Computed values

With r2SCAN, we obtain for the (111) surface of BaIr2Si9 (C2/c) (ending in BaSi over 4 Si) an average surface stress (f_xx + f_yy)/2 (positive in tension) of 1.3 N/m. With r2SCAN, we obtain for BeZnGe2As4 (102) (No. 121) (outermost layer As, subsurface BeZnGe2As2) an average surface stress (f_xx + f_yy)/2 (positive in tension) of 0.6 N/m. Calculations on Cr2ZrTaO8 (010) (No. 65) (outermost layer 2 O, subsurface Cr2ZrTaO4) with r2SCAN yield an average surface stress (f_xx + f_yy)/2 (positive in tension) of 1.3 N/m. With r2SCAN, we obtain for Al4SiC4 (10-10) (No. 186) (outermost layer Al3C2, subsurface Al2Si2C4) an average surface stress (f_xx + f_yy)/2 (positive in tension) of 0.8 N/m. With r2SCAN, we obtain for Ba8Ca2Mg (010) (No. 12) (outermost layer Ba8Ca2Mg, subsurface Ba8Ca2Mg) an average surface stress (f_xx + f_yy)/2 (positive in tension) of 0.1 N/m. Calculations on the (100) surface of Dy2Pd2In (P4/mbm) (ending in half a plane of In over Pd) with r2SCAN yield an average surface stress (f_xx + f_yy)/2 (positive in tension) of 0.6 N/m. Calculations on the (10-11) surface of Hf6CN2 (P-31m) (ending in Hf over N, Hf, Hf and C) with r2SCAN yield an average surface stress (f_xx + f_yy)/2 (positive in tension) of 0.9 N/m. Calculations on the (001) surface of BaRh2Si9 (C2/c) (ending in Si over 2 Si) with r2SCAN yield an average surface stress (f_xx + f_yy)/2 (positive in tension) of 0.4 N/m. Calculations on the (001) surface of BaIn2P2 (P21/m) (ending in Ba over In) with r²SCAN+rVV10 yield an average surface stress (f_xx + f_yy)/2 (positive in tension) of 0.6 N/m. With r2SCAN, we obtain for Mg2PtZn3 (01-12) (No. 166) (outermost layer a half layer of Zn, subsurface Mg) an average surface stress (f_xx + f_yy)/2 (positive in tension) of 1.2 N/m. With r²SCAN+rVV10, we obtain for La4AsS3 (101) (No. 139) (outermost layer a half layer of LaS, subsurface LaS and LaAs) an average surface stress (f_xx + f_yy)/2 (positive in tension) of 0.8 N/m. With r2SCAN, we obtain for the (110) surface of V3S (P42/nbc) (ending in V over 2 V) an average surface stress (f_xx + f_yy)/2 (positive in tension) of -0.7 N/m.